Task: estimate the LDA result for In4Te3 (R-3m).
Answer: density of states within about 0.2 eV of the Fermi energy 0.477 states/eV per atom

Task: estimate the HSE12s result for rhombohedral In2B3P4As (R3m, rhombohedral).
Answer: density of states within about 0.2 eV of the Fermi energy 0.156 states/eV per atom

Task: estimate the SCAN result for hexagonal Zr2CdZn6 (P6/mmm, hexagonal).
Answer: density of states within about 0.2 eV of the Fermi energy 0.476 states/eV per atom

Q: What does mBEEF give for orthorhombic TiTa2Sb (Ama2, orthorhombic) (remark: doubtful: the average over energy may be far from the value at the Fermi level itself, and can even change the other way)?
A: The density of states within about 0.2 eV of the Fermi energy is 1.029 states/eV per atom.

Q: What does GGA-PBEsol give for cubic RbTcF6 (Fm-3m, cubic) (+1% biaxial strain parallel to (110)) (remark: doubtful: the average over energy may be far from the value at the Fermi level itself, and can even change the other way)?
A: The density of states within about 0.2 eV of the Fermi energy is 2.071 states/eV per atom.

Task: estimate the LDA result for Au4PdSn3 (Pmm2) (remark: doubtful: it relaxed to a cell whose proportions differ from the given one's by over 8%).
Answer: density of states within about 0.2 eV of the Fermi energy 0.408 states/eV per atom

Q: What does GGA-PBEsol give for V4NiGa (Cmmm) (on the lattice of V4AuGa)?
A: The density of states within about 0.2 eV of the Fermi energy is 1.638 states/eV per atom, the direction-averaged ωp is 3.060 eV and the direction-averaged ρλ is 10.23 10⁻¹⁶ Ω m².

Task: estimate the GGA-PBEsol result for orthorhombic ZnBiTe (Pmn21, orthorhombic) (remark: doubtful).
Answer: density of states within about 0.2 eV of the Fermi energy 0.355 states/eV per atom

Q: What does r²SCAN+rVV10 give for trigonal PtPbBiO6 (P312, trigonal)?
A: The density of states within about 0.2 eV of the Fermi energy is 0.295 states/eV per atom.

Task: estimate the WC result for rhombohedral Ti3W3Au2 (R32, rhombohedral).
Answer: density of states within about 0.2 eV of the Fermi energy 0.988 states/eV per atom

Q: What does WC give for hexagonal GaO (P63mc, hexagonal)?
A: The density of states within about 0.2 eV of the Fermi energy is 0.354 states/eV per atom, the mean magnitude of the group velocity on the Fermi surface is 5.287 10⁵ m/s and the E − E(Immm) is 487.8 meV per atom.

Task: estimate the BEEF-vdW result for Ti2Se (P63/mmc) (on the lattice of Ti2Te).
Answer: density of states within about 0.2 eV of the Fermi energy 0.860 states/eV per atom

Task: estimate the GGA-PBEsol result for Sc2SiGe (Amm2) (+1.12% shear strain between [010] and [001]).
Answer: density of states within about 0.2 eV of the Fermi energy 0.505 states/eV per atom, mean magnitude of the group velocity on the Fermi surface 4.403 10⁵ m/s, ΔE vs. the undeformed cell 0.433 meV per atom and shear stress σs 0.683 GPa

Task: estimate the r²SCAN result for hexagonal AuGa (P63/mmc, hexagonal) (fixed AuSn cell).
Answer: density of states within about 0.2 eV of the Fermi energy 0.571 states/eV per atom, mean magnitude of the group velocity on the Fermi surface 7.206 10⁵ m/s, direction-averaged ωp 6.504 eV, intraband plasma frequency ωp (E ∥ ab) 6.767 eV, unscreened plasma frequency along c 5.944 eV and direction-averaged ρλ 10.53 10⁻¹⁶ Ω m²

Q: What does r²SCAN give for orthorhombic IrRu3 (Cmmm, orthorhombic)?
A: The density of states within about 0.2 eV of the Fermi energy is 0.894 states/eV per atom, the mean magnitude of the group velocity on the Fermi surface is 6.762 10⁵ m/s, the direction-averaged ωp is 9.758 eV and the direction-averaged ρλ is 4.251 10⁻¹⁶ Ω m².

Task: estimate the LDA result for hexagonal Ti6InSn (P-6m2, hexagonal) (fixed Ti6InGe cell).
Answer: density of states within about 0.2 eV of the Fermi energy 0.795 states/eV per atom

Task: estimate the SCAN result for ZrAl2 (P6/mmm) (-3% uniaxial strain along [1-100]).
Answer: density of states within about 0.2 eV of the Fermi energy 0.353 states/eV per atom, mean magnitude of the group velocity on the Fermi surface 6.787 10⁵ m/s and σ_uniaxial (tensile > 0) -6.142 GPa

Q: What does WC give for Ta2GaSi (R3m)?
A: The density of states within about 0.2 eV of the Fermi energy is 0.628 states/eV per atom and the mean magnitude of the group velocity on the Fermi surface is 3.780 10⁵ m/s.

Task: estimate the HSE result for cubic Ta3Rh (Pm-3n, cubic).
Answer: density of states within about 0.2 eV of the Fermi energy 0.273 states/eV per atom

Q: What does r²SCAN give for NbSnS2Se2 (P-3m1) (+2.4% biaxial strain in the (0001) plane, other dimensions held)?
A: The density of states within about 0.2 eV of the Fermi energy is 0.399 states/eV per atom.

Q: What does GGA-PBEsol give for trigonal YFe2S3 (P-3m1, trigonal) (remark: not the ground state)?
A: The density of states within about 0.2 eV of the Fermi energy is 1.165 states/eV per atom, the spin polarization near the Fermi level is -87.61 %, the Hill shear modulus is 30.73 GPa, the E_Hill is 82.87 GPa, the elastic stiffness constant C11 is 129.8 GPa and the elastic stiffness constant C12 is 67.87 GPa.

Q: What does optB88-vdW give for SrBa2Zn2Ga2 (R-3m)?
A: The density of states within about 0.2 eV of the Fermi energy is 0.850 states/eV per atom.

Q: What does r²SCAN+SOC give for orthorhombic MgHfAg4 (Cmmm, orthorhombic) (under 6 GPa pressure)?
A: The density of states within about 0.2 eV of the Fermi energy is 0.360 states/eV per atom.

Q: What does LDA (VWN) give for trigonal NbWS3Se (P3m1, trigonal)?
A: The density of states within about 0.2 eV of the Fermi energy is 0.509 states/eV per atom.

Q: What does LDA give for BaSi2 (P6/mmm)?
A: The density of states within about 0.2 eV of the Fermi energy is 0.560 states/eV per atom and the mean magnitude of the group velocity on the Fermi surface is 5.504 10⁵ m/s.

Task: estimate the optB86b-vdW result for tetragonal Pt2Ag2Zn (I4/mmm, tetragonal).
Answer: density of states within about 0.2 eV of the Fermi energy 0.302 states/eV per atom

Task: estimate the rev-vdW-DF2 result for orthorhombic ordered VMo0.75W0.25 (Fmmm, orthorhombic).
Answer: density of states within about 0.2 eV of the Fermi energy 0.911 states/eV per atom

Q: What does AM05 give for In4N3Sb (Pm)?
A: The density of states within about 0.2 eV of the Fermi energy is 0.153 states/eV per atom.

Task: estimate the MS2 result for ScMnCuPt (F-43m).
Answer: density of states within about 0.2 eV of the Fermi energy 0.555 states/eV per atom, mean magnitude of the group velocity on the Fermi surface 5.837 10⁵ m/s, spin polarization near the Fermi level -8.30 % and largest local magnetic moment (spin contribution) 4.024 μ_B

Q: What does WC give for trigonal BaLaPd2P2 (P-3m1, trigonal) (under 1.5 GPa pressure)?
A: The density of states within about 0.2 eV of the Fermi energy is 0.263 states/eV per atom.

Q: What does HSE give for hexagonal SrAuSb (P-6m2, hexagonal) (+1.6% strain along [11-20], no Poisson relaxation)?
A: The density of states within about 0.2 eV of the Fermi energy is 0.053 states/eV per atom, the ΔE vs. the undeformed cell is 2.772 meV per atom and the σ_uniaxial (tensile > 0) is 1.966 GPa.

Q: What does HISS+SOC give for orthorhombic CoPt2NiAl4 (Cmmm, orthorhombic)?
A: The density of states within about 0.2 eV of the Fermi energy is 0.254 states/eV per atom.